Computed values

PBEsol predicts that trigonal GaAlNAs in P3m1 has a unit-cell parameter a of 3.563 Å and a lattice parameter c of 11.80 Å.

PBE+D3(BJ) predicts that Bi substituting for Se (next to 3 Mo) in MoWS3Se in P3m1 (1 in 6) has a unit-cell parameter a of 3.180 Å, a lattice parameter c of 24.80 Å, an average nearest-neighbor distance at the 3-coordinate dopant site of 2.893 Å and a ΔV/V (per-atom volumes) of 1.152 %.

PBE+D3(BJ) predicts that substitutional arsenic on the sulfur site in hexagonal WMoS₂Se₂ in P6̄m2 (25% As-doped, at a (0001) biaxial strain of +1.5% (ordered structure's axes)) has a unit-cell parameter a of 3.262 Å, a lattice parameter c of 12.29 Å, an average nearest-neighbor distance at the 3-coordinate dopant site of 2.579 Å and a ΔV/V (per-atom volumes) of -0.443 %.

PBEsol gives Ga substituting for In in chalcopyrite CuInSe2 in I-42d (1 in 8) a unit-cell parameter a of 5.748 Å, a lattice parameter c of 11.54 Å, an average nearest-neighbor distance at the 4-coordinate dopant site of 2.464 Å and a ΔV/V (per-atom volumes) of -1.336 %.

PBEsol gives substitutional selenium on the sulfur site in a sheet of SnS₂ (1 of 24 replaced) a unit-cell parameter a of 3.651 Å, a distance between the outermost atomic planes of 3.142 Å, an average nearest-neighbor distance at the 3-coordinate dopant site of 2.686 Å and a per-atom area change ΔA/A0 of 0.351 %.

LDA predicts that a two-dimensional structure of Sb₂Se₂Te has a unit-cell parameter a of 4.053 Å and a distance between the outermost atomic planes of 6.901 Å.

r2SCAN predicts that O substituting for C in HfTiC2 in R-3m (1 in 14) has a unit-cell parameter a of 3.179 Å, a lattice parameter c of 15.52 Å, an average nearest-neighbor distance at the 6-coordinate dopant site of 2.308 Å and a ΔV/V (per-atom volumes) of -0.127 %.

PBEsol predicts that trigonal ScAlP₂ in P3m1 has a unit-cell parameter a of 3.999 Å and a lattice parameter c of 6.608 Å.